Calculated properties

We ran r2SCAN+SOC on InGe2Te3 [Immm, #71] (+3% equibiaxial strain in (001)) and found that its density of states within about 0.2 eV of the Fermi level is 0.389 states/eV per atom.
When TaMoNiAl [F-43m] (+0.75% uniaxial strain along [001]) is calculated with TPSS, the density of states within about 0.2 eV of the Fermi level is 0.469 states/eV per atom, the mean Fermi velocity is 2.260 10⁵ m/s, the energy relative to the unstrained cell is 0.450 meV/atom and the uniaxial stress, positive in tension is 1.389 GPa.
When NbIrSi [Imma, #74] (at the lattice parameters of NbNiSi) is calculated with DFT-r2SCAN, the density of states within about 0.2 eV of the Fermi level is 0.530 states/eV per atom.
We ran DFT-r2SCAN on WRe4Al [F-43m] and found that its density of states within about 0.2 eV of the Fermi level is 0.830 states/eV per atom, its shear modulus (Hill average) is 61.51 GPa, its Young's modulus (Hill average) is 172.6 GPa, its elastic constant C11 is 369.6 GPa, its elastic constant C12 is 258.8 GPa and its elastic constant C44 is 65.97 GPa.
When HfCuSn [P63/mmc, #194] is calculated with r2SCAN+rVV10, the density of states within about 0.2 eV of the Fermi level is 0.318 states/eV per atom.
When Zr2Co3Ni [R-3m] (+1.5% biaxial strain in the (10-10) plane) is calculated with DFT-r2SCAN, the density of states within about 0.2 eV of the Fermi level is 1.265 states/eV per atom, the energy relative to the unstrained cell is 6.512 meV/atom and the mean in-plane stress, positive in tension is 4.933 GPa.
We ran DFT-r2SCAN on HfMoN2 [P-6m2, #187] (-1.5% equibiaxial strain in (10-10)) and found that its density of states within about 0.2 eV of the Fermi level is 0.360 states/eV per atom, its energy relative to the unstrained cell is 6.575 meV/atom and its mean in-plane stress, positive in tension is -6.145 GPa.
We ran DFT-HSE06 on NiAgCu2 [P2/m] (+2% biaxial strain in the (100) plane, other dimensions held) and found that its density of states within about 0.2 eV of the Fermi level is 0.285 states/eV per atom and its mean Fermi velocity is 9.058 10⁵ m/s.
When Ti2ReGa2 [P4/mbm, #127] is calculated with SCAN, the density of states within about 0.2 eV of the Fermi level is 0.352 states/eV per atom.
We ran DFT-HSE06 on Sc5SiSeS3 [Cm, #8] (-2.4% equibiaxial strain in (010)) and found that its density of states within about 0.2 eV of the Fermi level is 0.331 states/eV per atom, its energy relative to the unstrained cell is 17.43 meV/atom and its mean in-plane stress, positive in tension is -6.672 GPa.
When TiCr2S6 [C2/m, #12] (under uniaxial strain of +1.5% in the [010] direction, other dimensions fixed) is calculated with r2SCAN+rVV10, the density of states within about 0.2 eV of the Fermi level is 0.407 states/eV per atom, the spin polarisation near the Fermi level is 51.18 %, the largest spin moment on one atom is 2.553 μB, the energy relative to the unstrained cell is 1.623 meV/atom and the uniaxial stress, positive in tension is 1.918 GPa.
When Co3NiCu2 [P4mm, #99] (+1% equibiaxial strain in (001)) is calculated with DFT-r2SCAN, the density of states within about 0.2 eV of the Fermi level is 0.653 states/eV per atom, the spin polarisation near the Fermi level is -59.04 %, the largest spin moment on one atom is 1.938 μB, the energy relative to the unstrained cell is 1.590 meV/atom and the mean in-plane stress, positive in tension is 2.372 GPa.
We ran SCAN on FePdF6 [R-3] and found that its density of states within about 0.2 eV of the Fermi level is 0.365 states/eV per atom, its spin polarisation near the Fermi level is 82.88 % and its largest spin moment on one atom is 4.205 μB.
We ran r2SCAN+rVV10 on HfSeTe [C2, #5] and found that its density of states within about 0.2 eV of the Fermi level is 0.093 states/eV per atom.
We ran HISS on CrTi3P4 [P2/m] (remark: not the ground state) and found that its density of states within about 0.2 eV of the Fermi level is 0.272 states/eV per atom, its spin polarisation near the Fermi level is -9.67 % and its largest spin moment on one atom is 3.059 μB.
When A15 V3Pd (+1.2% shear deformation between [110] and [001]) is calculated with r2SCAN+SOC, the density of states within about 0.2 eV of the Fermi level is 1.496 states/eV per atom, the energy relative to the unstrained cell is 0.419 meV/atom and the shear stress is 0.841 GPa.
When Ag4Cu3Al [I4/mmm, #139] (under uniaxial strain of +3.6% in the [001] direction, other dimensions fixed) is calculated with DFT-PBEsol, the density of states within about 0.2 eV of the Fermi level is 0.290 states/eV per atom, the energy relative to the unstrained cell is 8.242 meV/atom and the uniaxial stress, positive in tension is 4.974 GPa.
When HfIrNiSi2 [Cccm, #66] is calculated with DFT-PBEsol, the density of states within about 0.2 eV of the Fermi level is 0.407 states/eV per atom.
When MoGaO2 [R-3m, #166] is calculated with rSCAN, the density of states within about 0.2 eV of the Fermi level is 0.338 states/eV per atom and the mean Fermi velocity is 6.272 10⁵ m/s.
When rock-salt SnAs [Fm-3m, #225] is calculated with DFT-PBEsol, the density of states within about 0.2 eV of the Fermi level is 0.313 states/eV per atom and the mean Fermi velocity is 15.09 10⁵ m/s.
When Ir7Pt [Fmm2, #42] is calculated with DFT (LDA), the density of states within about 0.2 eV of the Fermi level is 1.231 states/eV per atom.
We ran DFT-HSE06 on Ni3AuInBi [P-6m2] (on the lattice of Ni3CuInBi) and found that its density of states within about 0.2 eV of the Fermi level is 0.297 states/eV per atom.
We ran PBEsol+SOC on Rh2AgGe [Fm-3m, #225] and found that its density of states within about 0.2 eV of the Fermi level is 0.420 states/eV per atom, its mean Fermi velocity is 4.781 10⁵ m/s, its shear modulus (Hill average) is 26.67 GPa, its Young's modulus (Hill average) is 76.75 GPa, its elastic constant C11 is 261.6 GPa and its elastic constant C12 is 183.1 GPa.
When Y2Ni4AlGe3 [P-4m2, #115] is calculated with vdW-DF-cx, the density of states within about 0.2 eV of the Fermi level is 0.615 states/eV per atom.
When TaCo5 [P-62m, #189] is calculated with MS-B86bl, the density of states within about 0.2 eV of the Fermi level is 1.043 states/eV per atom, the spin polarisation near the Fermi level is -42.19 % and the largest spin moment on one atom is 1.270 μB.
When MgZr4N5 [Immm, #71] (+1.5% equibiaxial strain in (001)) is calculated with DFT-PBEsol, the density of states within about 0.2 eV of the Fermi level is 0.252 states/eV per atom, the energy relative to the unstrained cell is 8.217 meV/atom and the mean in-plane stress, positive in tension is 7.465 GPa.
We ran DFT-PBEsol on MoNi5 [Cmmm, #65] and found that its density of states within about 0.2 eV of the Fermi level is 0.924 states/eV per atom.
When Fe6GaMg [P4/mmm, #123] is calculated with DFT-PBEsol, the density of states within about 0.2 eV of the Fermi level is 0.694 states/eV per atom, the spin polarisation near the Fermi level is -21.45 %, the shear modulus (Hill average) is 54.83 GPa, the Young's modulus (Hill average) is 146.6 GPa, the elastic constant C11 is 166.7 GPa and the elastic constant C12 is 139.2 GPa.
We ran MS2 on Ag2Al [Pmmn, #59] (-1.5% biaxial strain in (001), no Poisson relaxation) and found that its density of states within about 0.2 eV of the Fermi level is 0.308 states/eV per atom.
We ran DFT-r2SCAN on Ti5MoCo4 [P4/mmm, #123] (+0.75% equibiaxial strain in (001)) and found that its density of states within about 0.2 eV of the Fermi level is 0.980 states/eV per atom, its energy relative to the unstrained cell is 1.327 meV/atom and its mean in-plane stress, positive in tension is 2.740 GPa.
We ran PBEsol+SOC on NbMo2Se4Te2 [P-6m2] and found that its density of states within about 0.2 eV of the Fermi level is 0.430 states/eV per atom, its largest spin moment on one atom is 0.178 μB and its largest orbital moment on one atom, in size is 0.009 μB.
When Cu2Ag [I4/mmm] is calculated with vdW-DF-cx, the density of states within about 0.2 eV of the Fermi level is 0.275 states/eV per atom and the mean Fermi velocity is 10.62 10⁵ m/s.